First-principles data

trigonal SnY4S7 (tin yttrium sulfide) (P-3m1) | GLLB-SC | hole effective mass (harmonic mean over directions): 1.639 mₑ
RbKSrCr2O8 (R3m) | r2SCAN+rVV10 (remark: doubtful) | hole effective mass (harmonic mean over directions): 2.621 mₑ
cubic strontium hexafluorogermanate (Fm-3m) | PBEsol+D3(BJ)-ATM (remark: doubtful) | hole effective mass (harmonic mean over directions): 6.207 mₑ
beta-PbO (Pbcm), -0.8% uniaxial strain along [001] | rev-vdW-DF2 | hole effective mass (harmonic mean over directions): 2.368 mₑ | E_strain: 0.300 meV/atom | uniaxial normal stress (compression negative): -0.624 GPa
tetragonal Ca2 Mg1 S7 Si2 (P-42_1m) | DFT-PBEsol | hole effective mass (harmonic mean over directions): 3.275 mₑ | median photon energy hν for optical transitions: 6.308 eV
tetragonal B4 N5 Sc1 (I-4) | mBJ | hole effective mass (harmonic mean over directions): 1.797 mₑ
cubic LiLuNiGe (lithium lutetium nickel germanide) (F-43m), cell parameters taken from LiLuNiSi | DFT-PBEsol | hole effective mass (harmonic mean over directions): 0.316 mₑ | highest spin magnetic moment among all atomic sites: 0.000 μB
orthorhombic MgZn5O6 (magnesium zinc oxide) (C222), -1.6% isotropic strain within the (010) plane | vdW-DF-cx | hole effective mass (harmonic mean over directions): 0.577 mₑ
chalcopyrite-type CuPN2, [001] axis strained uniaxially by -2.4% | mTASK (remark: doubtful) | hole effective mass (harmonic mean over directions): 2.390 mₑ
monoclinic lanthanum pyrosilicate (C2/m) | PBEsol+SOC (remark: doubtful) | hole effective mass (harmonic mean over directions): 1.272 mₑ
monoclinic O8 Si3 Te1 (C2) | DFT-PBEsol (remark: doubtful) | hole effective mass (harmonic mean over directions): 2.835 mₑ
orthorhombic Se1 Te2 Zn3 (C222), +0.75% isotropic strain within the (001) plane | DFT-PBEsol (remark: doubtful: the gap is so narrow that the bands may be inverted) | hole effective mass (harmonic mean over directions): 0.220 mₑ